According to PBEsol, InLi₃NaO₆V in P1, No. 1 has an average distance from Na to its 4 nearest neighbors of 2.384 angstrom.